DFT results

formula	space group	system	theory	remark	result
InAlAsSb	P3m1, trigonal	(112̄0) surface plane, 10.8 Å film	DFT (PBEsol)	-	average nearest-neighbor distance 2.541 Å; slab thickness between the outermost nuclei 9.200 Å; minimum atomic pair distance r_min 2.408 Å
FeCo	Pm3̄m, cubic	(110) surface plane, 5.9 Å film	DFT (PBEsol)	-	average nearest-neighbor distance 2.386 Å; slab thickness between the outermost nuclei 3.989 Å; minimum atomic pair distance r_min 2.348 Å
Zn₄S₃Se	P3m1, trigonal	(112̄0) surface plane, 7.6 Å film	DFT-LDA	-	average nearest-neighbor distance 2.260 Å; slab thickness between the outermost nuclei 6.353 Å; minimum atomic pair distance r_min 2.214 Å
Au3Cu	Pm-3m	(111) surface, 11.5 Å film	DFT (PBEsol)	-	average nearest-neighbor distance 2.760 Å; slab thickness between the outermost nuclei 9.218 Å; minimum atomic pair distance r_min 2.719 Å
Al₅GaN₆	P31m, trigonal	(101̄0) surface plane, 4.7 Å film	DFT (PBEsol)	-	average nearest-neighbor distance 1.831 Å; slab thickness between the outermost nuclei 3.234 Å; minimum atomic pair distance r_min 1.795 Å
quartz-type GeO₂	-	(0001) surface plane, 9.5 Å film	DFT (PBEsol)	-	average nearest-neighbor distance 1.744 Å; slab thickness between the outermost nuclei 7.099 Å; minimum atomic pair distance r_min 1.736 Å
Ga₃Al₂Sb₅	R3m, rhombohedral	(112̄0) surface plane, 6.5 Å film	DFT (PBEsol)	-	average nearest-neighbor distance 2.653 Å; slab thickness between the outermost nuclei 4.899 Å; minimum atomic pair distance r_min 2.636 Å
delafossite CuInO2	R-3m	(10-10) surface, 3.9 Å film	DFT (PBE)	-	average nearest-neighbor distance 1.880 Å; slab thickness between the outermost nuclei 3.144 Å; minimum atomic pair distance r_min 1.744 Å
hcp Fe	P6₃/mmc, hexagonal	(0001) surface plane, 3.8 Å film	DFT (PBEsol)	doubtful	average nearest-neighbor distance 2.275 Å; slab thickness between the outermost nuclei 1.790 Å; minimum atomic pair distance r_min 2.275 Å
Si₂AsP	-	2D form	DFT (PBE)	-	average nearest-neighbor distance 2.317 Å; geometric thickness (center to center of the outermost atoms) 4.800 Å; length of lattice vector a 3.616 Å; lattice parameter b 20.96 Å; mean Si–neighbor distance (4 nearest neighbors) 2.351 Å
LaB₁₂	Fm3̄m, cubic	(001) surface plane, 3.8 Å film	DFT (PBE)	-	average nearest-neighbor distance 1.737 Å; slab thickness between the outermost nuclei 2.013 Å; minimum atomic pair distance r_min 1.565 Å
HfVO4	-	(110) film, about 7 Å thick ({100} on the underlying tetragonal axes), with S for the outermost O	DFT (PBE)	-	average nearest-neighbor distance 2.004 Å; geometric thickness (center to center of the outermost atoms) 7.960 Å; nearest-neighbour separation between a substitutional atom and the host film 2.204 Å
CdZn₂O₃	P3m1, trigonal	(112̄0) surface plane, 5.1 Å film	DFT (PBE)	-	average nearest-neighbor distance 1.951 Å; slab thickness between the outermost nuclei 3.717 Å; minimum atomic pair distance r_min 1.873 Å
WMoSe₄	Pmma, orthorhombic	2D form, 1 layer	PBE+D3(BJ)	-	average nearest-neighbor distance 2.532 Å; geometric thickness (center to center of the outermost atoms) 3.361 Å; length of lattice vector a 3.282 Å; lattice parameter b 5.687 Å
orthorhombic Sb2Se3	Pnma	sheet, 2 layers	rVV10	-	average nearest-neighbor distance 2.705 Å; geometric thickness (center to center of the outermost atoms) 11.59 Å; mean interlayer distance 6.209 Å
InGaS₂	P6₃mc, hexagonal	2D form, 1 layer	PBE+D3(BJ)	-	average nearest-neighbor distance 2.444 Å; geometric thickness (center to center of the outermost atoms) 4.950 Å; length of lattice vector a 3.721 Å